DFT results

When HfB2O5 [Pbcn] is calculated with r2SCAN, the formation energy is -2.99 eV/atom.